## iridium (space group Fm-3m), interstitial-substitutional N-O pair, with O replacing Ir and displaced from the ideal lattice site,, 108-site supercell, 5.10 Å apart, sharing no host neighbours, N beside 4 Ir, O beside 3 Ir
r²SCAN results
off-centre shift of oxygen relative to its lattice site: 1.11 Å